DFT results

## MgAgSn₂ [P4/mmm]
GGA-PBEsol results
average volume per atom: 22.0 Å^3/atom

## K₂BaS₂ [I4/mmm]
BEEF-vdW results
hole conductivity effective mass (directional harmonic mean): 6.790 m_e

## LiCuGa₂Se₄ [I4̄], uniaxially strained by +0.75% along [110]
GGA-PBEsol results
elastic strain energy: 0.242 meV atom⁻¹
longitudinal stress in uniaxial tension (+) or compression (−): 0.468 GPa

## CdSb₂ [I4₁22]
WC results
computed band gap: 0.00 eV

## TlGa3Al2Sb6 [P3m1]
r2SCAN+rVV10 results
remark: doubtful: it includes the strain energy of another functional's geometry
E_form: -0.12 eV atom⁻¹

## YSc2Al2N5 [I4/mmm]
SOGGA11 results
remark: doubtful: the gap is so narrow that the bands may be inverted
hole conductivity effective mass (directional harmonic mean): 0.346 m_e

## Ba₂SbBr [R3̄m]
HSE results
computed smallest valence-to-conduction band gap at the same k-point: 1.650 eV

## K5AgO2Po [P4/mmm]
r²SCAN results
remark: doubtful
effective mass of electrons: 0.55 m_e

## Ga3AlP3Sb [Amm2]
GFN1-xTB (tight binding) results
average volume per atom: 23.4 Å^3/atom

## BaTiP2 [R-3m]
vdW-DF-C09 results
frequency of the lowest Γ-point optical mode (negative values denote imaginary frequencies): 116.1 cm⁻¹

## InSnCu₄ [F4̄3m], fixed InNbCu₄ cell
MACE-MPA-0 (machine-learned potential) results
remark: without LO-TO splitting
highest phonon wavenumber at q = 0 (without LO–TO splitting): 314 cm⁻¹

## Cd₂SSe [I4₁/amd], P = 2 GPa
SevenNet-l3i5 (machine-learned potential) results
remark: without LO-TO splitting
highest phonon wavenumber at q = 0 (without LO–TO splitting): 237 cm⁻¹

## NiAl₃ [C2/m]
HSE results
remark: doubtful: it relaxed to a cell whose proportions differ from the given one's by over 8%
frequency of the lowest Γ-point optical mode (negative values denote imaginary frequencies): 121.2 cm⁻¹

## Be₂PbS₃ [P3̄m1]
TASK results
computed band gap: 0.00 eV

## B₄P₃Sb [P3m1]
r²SCAN results
remark: without LO-TO splitting
highest phonon wavenumber at q = 0 (without LO–TO splitting): 800 cm⁻¹

## Hg6S3Se2Te [P31m]
GGA-PBEsol results
stiffness matrix element C44: 11.73 GPa
ν_VRH: 0.377
polycrystalline longitudinal sound velocity: 3.008 km s⁻¹
polycrystalline transverse sound velocity: 1.336 km s⁻¹
Debye temperature from elastic constants: 147.9 K

## Sr₂SSe [P4/mmm], -1.5% (110) biaxial strain
PET-OMat-S+D3(BJ) (machine-learned potential) results
average volume per atom: 27.7 Å^3/atom

## Ca₆SiGeO₂ [Fm3̄m]
r2SCAN+rVV10 results
average volume per atom: 20.6 Å^3/atom

## ZrGeO₄ [C2/m]
GGA-PBEsol results
isotropic shear modulus μ (Hill approximation): 28.87 GPa
Young's modulus E in the Hill approximation: 81.10 GPa
ν_VRH: 0.404
polycrystalline longitudinal sound velocity: 6.076 km s⁻¹
polycrystalline transverse sound velocity: 2.435 km s⁻¹

## Pb₃SiO₈ [R3̄]
r²SCAN results
crystallographic density Dx: 9.548 g/cm³
avg. NN distance rNN: 1.937 Å
unit-cell parameter a: 7.155 Å
lattice constant c: 9.152 Å
average distance from the Pb site to its 6 nearest neighbors: 2.199 Å

## Zn3Al [I4/mmm]
GGA-PBEsol results
crystallographic density Dx: 6.275 g/cm³
avg. NN distance rNN: 2.750 Å
unit-cell parameter a: 3.889 Å
lattice constant c: 7.807 Å
average distance from the Zn site to its 12 nearest neighbors: 2.753 Å

## MgRuO4 [Pnc2], +1.6% biaxial strain in the (001) plane, other dimensions held
GGA-PBEsol results
remark: without LO-TO splitting
highest phonon wavenumber at q = 0 (without LO–TO splitting): 698 cm⁻¹

## LaSc2In2N5 [C2/m]
GGA-PBEsol results
E_form: -1.00 eV atom⁻¹

## CaNiAu [Imma]
GGA-PBEsol results
DOS within ~0.2 eV of EF: 0.431 states/eV per atom
isotropic shear modulus μ (Hill approximation): 44.26 GPa
Young's modulus E in the Hill approximation: 116.2 GPa
polarization-averaged intraband plasma energy: 3.148 eV
direction-averaged ρλ: 22.87 10⁻¹⁶ Ω m²
ν_VRH: 0.313

## Ti₃MoGa₂ [P4/mmm]
GGA-PBEsol results
average volume per atom: 15.4 Å^3/atom

## ScHf₂B₆ [P6/mmm]
PET-OMat-S (machine-learned potential) results
stiffness matrix element C44: 237.9 GPa
ν_VRH: 0.109
polycrystalline longitudinal sound velocity: 7.843 km s⁻¹
polycrystalline transverse sound velocity: 5.196 km s⁻¹
Debye temperature from elastic constants: 786.5 K

## AgCuTl₂Se₄ [I4̄2m]
r²SCAN results
crystallographic density Dx: 6.784 g/cm³
avg. NN distance rNN: 2.508 Å
unit-cell parameter a: 6.101 Å
lattice constant c: 11.79 Å
average distance from Tl to its 4 nearest neighbors: 2.717 Å

## zinc-blende MgSe [F4̄3m]
GW (G₀W₀@HSE06) results
computed smallest valence-to-conduction band gap at the same k-point: 4.640 eV
observed: band gap 4.0 eV (zincblende)

## Rb₂NaTcO₄ [I4̄]
r²SCAN results
remark: doubtful
⟨ε∞⟩: 3.313
mean long-wavelength refractive index: 1.820

## HfPtGe₂ [P4/nmm]
r²SCAN results
remark: without LO-TO splitting
highest phonon wavenumber at q = 0 (without LO–TO splitting): 212 cm⁻¹

## RhPt [P4/nmm]
WC results
average volume per atom: 14.5 Å^3/atom

## W₂IrPt [P4/mmm]
GGA-PBEsol results
remark: without LO-TO splitting
highest phonon wavenumber at q = 0 (without LO–TO splitting): 185 cm⁻¹